Calculated properties

When ScFePt2 [I4/mmm] is calculated with r2SCAN, the maximum local moment m_max is 3.14 μB, the saturation magnetisation μ_0M_s is 0.58 T, the absolute DOS spin polarization at EF is 42 % and the magnetic energy difference ΔE = E_other − EFM (lowest-energy other order) is 80 meV per magnetic atom. When AlFe2O4 [No. 15] is calculated with r2SCAN+U, the maximum local moment m_max is 3.98 μB, the saturation magnetisation μ_0M_s is 0.16 T and the magnetic energy difference ΔE = E_other − EFM (lowest-energy other order) is -70 meV per magnetic atom. When NbNi3O6 [No. 14] is calculated with r2SCAN+U, the maximum local moment m_max is 1.66 μB, the saturation magnetisation μ_0M_s is 0.00 T and the magnetic energy difference ΔE = E_other − EFM (lowest-energy other order) is -40 meV per magnetic atom. We ran r2SCAN+U on CoGa2O5 [No. 58] and found that its maximum local moment m_max is 3.00 μB, its saturation magnetisation μ_0M_s is 0.00 T and its magnetic energy difference ΔE = E_other − EFM (lowest-energy other order) is -85 meV per magnetic atom. When AlTiS3 [P-1] is calculated with r2SCAN+rVV10 (remark: the magnetic order is undecided), the maximum local moment m_max is 0.73 μB, the saturation magnetisation μ_0M_s is 0.00 T, the absolute DOS spin polarization at EF is 0.00 % and the magnetic energy difference ΔE = E_other − EFM (lowest-energy other order) is -1 meV per magnetic atom. When AsNi3Ti2Zr [No. 129] is calculated with r2SCAN (remark: the magnetic order is undecided), the maximum local moment m_max is 0.62 μB, the saturation magnetisation μ_0M_s is 0.10 T, the absolute DOS spin polarization at EF is 13 % and the magnetic energy difference ΔE = E_other − EFM (lowest-energy other order) is 0.0 meV per magnetic atom. We ran r2SCAN+rVV10 on MgNi2Bi [P3] (remark: the magnetic order is undecided) and found that its maximum local moment m_max is 0.77 μB, its saturation magnetisation μ_0M_s is 0.13 T, its absolute DOS spin polarization at EF is 34 % and its magnetic energy difference ΔE = E_other − EFM (lowest-energy other order) is 1 meV per magnetic atom. We ran HSE06 on F3Mn2 [No. 216] and found that its maximum local moment m_max is 4.00 μB, its saturation magnetisation μ_0M_s is 0.00 T and its magnetic energy difference ΔE = E_other − EFM (lowest-energy other order) is -74 meV per magnetic atom. We ran r2SCAN on Co10GeNi5Pt4 [No. 123] (remark: the magnetic order is undecided) and found that its maximum local moment m_max is 2.13 μB, its saturation magnetisation μ_0M_s is 1.15 T, its absolute DOS spin polarization at EF is 62 % and its magnetic energy difference ΔE = E_other − EFM (lowest-energy other order) is 2 meV per magnetic atom. When CoF4 [P21/c] is calculated with r2SCAN+U (remark: the magnetic order is undecided), the maximum local moment m_max is 2.29 μB, the saturation magnetisation μ_0M_s is 0.00 T and the magnetic energy difference ΔE = E_other − EFM (lowest-energy other order) is 0.0 meV per magnetic atom. When BiCuNaO6Ta [No. 146] is calculated with HSE06, the maximum local moment m_max is 1.13 μB, the saturation magnetisation μ_0M_s is 0.00 T and the magnetic energy difference ΔE = E_other − EFM (lowest-energy other order) is -17 meV per magnetic atom. When Ti2VN3 [Immm] is calculated with r2SCAN, the maximum local moment m_max is 1.35 μB, the saturation magnetisation μ_0M_s is 0.00 T, the absolute DOS spin polarization at EF is 0.00 % and the magnetic energy difference ΔE = E_other − EFM (lowest-energy other order) is -56 meV per magnetic atom. We ran r2SCAN+U+rVV10 on CCoFO3 [No. 15] and found that its maximum local moment m_max is 3.00 μB, its saturation magnetisation μ_0M_s is 0.00 T and its magnetic energy difference ΔE = E_other − EFM (lowest-energy other order) is -80 meV per magnetic atom. When CoMo6O24Zn5 [No. 115] is calculated with r2SCAN+U (remark: the magnetic order is undecided), the maximum local moment m_max is 2.50 μB, the saturation magnetisation μ_0M_s is 0.03 T and the magnetic energy difference ΔE = E_other − EFM (lowest-energy other order) is 0.0 meV per magnetic atom. When AlFeGe2Sr [No. 156] is calculated with r2SCAN, the maximum local moment m_max is 3.14 μB, the saturation magnetisation μ_0M_s is 0.00 T and the magnetic energy difference ΔE = E_other − EFM (lowest-energy other order) is -172 meV per magnetic atom. When AgCuO4RhTi [No. 129] is calculated with r2SCAN+U, the maximum local moment m_max is 0.41 μB, the saturation magnetisation μ_0M_s is 0.10 T, the absolute DOS spin polarization at EF is 100 % and the magnetic energy difference ΔE = E_other − EFM (lowest-energy other order) is 5 meV per magnetic atom. When Bi2Mn3Si [No. 38] is calculated with r2SCAN+rVV10, the maximum local moment m_max is 3.62 μB, the saturation magnetisation μ_0M_s is 0.13 T, the absolute DOS spin polarization at EF is 32 % and the magnetic energy difference ΔE = E_other − EFM (lowest-energy other order) is -138 meV per magnetic atom. We ran r2SCAN on La6NV [No. 11] and found that its maximum local moment m_max is 0.17 μB, its saturation magnetisation μ_0M_s is 0.00 T, its absolute DOS spin polarization at EF is 1 % and its magnetic energy difference ΔE = E_other − EFM (lowest-energy other order) is 6 meV per magnetic atom. When Ni2WO6 [P-1] is calculated with r2SCAN+U, the maximum local moment m_max is 1.71 μB, the saturation magnetisation μ_0M_s is 0.00 T and the magnetic energy difference ΔE = E_other − EFM (lowest-energy other order) is -49 meV per magnetic atom. When Cu4MgO8Rh3 [No. 166] is calculated with r2SCAN (remark: the magnetic order is undecided), the maximum local moment m_max is 0.12 μB, the saturation magnetisation μ_0M_s is 0.06 T, the absolute DOS spin polarization at EF is 69 % and the magnetic energy difference ΔE = E_other − EFM (lowest-energy other order) is 2 meV per magnetic atom. When GdSc3O6 [Ia-3] is calculated with r2SCAN (remark: the magnetic order is undecided), the maximum local moment m_max is 6.83 μB, the saturation magnetisation μ_0M_s is 0.64 T and the magnetic energy difference ΔE = E_other − EFM (lowest-energy other order) is 0.0 meV per magnetic atom. We ran r2SCAN on Fe10Nb3Sn5Ti2 [No. 71] and found that its maximum local moment m_max is 2.15 μB, its saturation magnetisation μ_0M_s is 0.00 T and its absolute DOS spin polarization at EF is 0.00 %. We ran r2SCAN on Fe4MnN5 [No. 82] and found that its maximum local moment m_max is 3.08 μB, its saturation magnetisation μ_0M_s is 0.00 T, its absolute DOS spin polarization at EF is 0.00 % and its magnetic energy difference ΔE = E_other − EFM (lowest-energy other order) is -234 meV per magnetic atom. When LiMnNiGe [F-43m] is calculated with r2SCAN, the maximum local moment m_max is 3.74 μB, the saturation magnetisation μ_0M_s is 0.95 T, the absolute DOS spin polarization at EF is 98 % and the magnetic energy difference ΔE = E_other − EFM (lowest-energy other order) is 197 meV per magnetic atom.